Calculations on K4 P2 Zn1 (R3̄m, no. 166) with HSE06+D3 yield a total magnetic moment per atom of 0.0 μB/atom.

With PBEsol-1/2, we obtain for Be1 Sb2 Sn1 (I4̄2d, no. 122) a direct–fundamental bandgap difference ΔE_g (PBEsol-1/2) of 0.19 eV.

With r2SCAN+rVV10, we obtain for In1 Sb1 Se1 (C2/m, no. 12) a modulus of rigidity of 14 GPa and a Young's modulus E of 36 GPa.

With r2SCAN+rVV10, we obtain for NiAs-type scandium monotelluride (P6₃/mmc, no. 194) a bulk modulus K of 70 GPa.

With HSE, we obtain for K2 Ni1 P2 (Cmcm, no. 63) a 300 K lattice thermal conductivity (LTC) along a from the Peierls–Boltzmann equation using HSE06 of 1.29 W/(m·K), a b-axis lattice thermal conductivity at 300 K (HSE06, phonon BTE) of 1.02 W/(m·K), a lattice thermal conductivity along the c axis at 300 K (BTE, HSE06) of 1.88 W/(m·K), a mean free path above which phonons carry half of the heat at 300 K (Boltzmann transport, HSE06) of 9.3 nm, an orientation-averaged phonon thermal conductivity at 300 K excluding phonon-isotope scattering (BTE with the HSE06 hybrid functional) of 1.40 W/(m·K) and a 4-phonon scattering normalised by total scattering for heat-transporting modes at 300 K (phonon Boltzmann equation, HSE06 hybrid DFT) of 15.5 %.

Calculations on Mo2 O8 Sc1 Zn3 (P1̄, no. 2) with r2SCAN+U yield a largest atom-resolved magnetic moment of 1.70 μ_B, a saturation magnetization of 0.00 T and an E(lowest non-FM order) − E(FM) of -81 meV per magnetic atom.

With r²SCAN, we obtain for Ge6 N8 Sr1 (Imm2, no. 44) a calculated density of 5.17 g/cm3, an energy relative to the most stable decomposition products of -15 meV atom⁻¹ and a crystal binding energy relative to isolated atoms of 4.55 eV per atom.

With r²SCAN, we obtain for Fe4 Ni5 Zn1 (P4/mmm, no. 123) a formation energy of -0.1 eV per atom.

With r2SCAN, with independent particles, we obtain for NpPd3 (Pm-3m) (gap: HSE06) a thickness needed to block 193 nm light to OD 3 of 41 nm, a film n at 193 nm of 1.11 and an imaginary refractive index k of the film at 193 nm of 2.67.

With Boltzmann equation in the hybrid HSE06, we obtain for manganese tungstate (P2/c, no. 13) (temperature: 300) an average phonon broadening relative to mode frequency at 300 K from the BTE with the HSE06 hybrid functional of 2.21 % and an off-diagonal fraction κ_OD/κ_L at 300 K from phonon Boltzmann transport at the HSE06 level of 7.03 %.

Calculations on Ta6Fe16Si7 (Fm-3m) with GGA-PBEsol yield a mean atomic volume of 12 Å^3/atom.

With r²SCAN, we obtain for a (101) slab of Ga1 In3 P4 (I4̄2m, no. 121) a specific surface energy of 1.0 J/m^2.